r²SCANh run on Ba5In3HfTa3O18 (C2/m) finished: magnetic moment per atom = 0.0 μ_B/atom
r²SCAN+rVV10 run on BiZnO2Cl (P2_1/m) finished: magnetic moment per atom = 0.0 μ_B/atom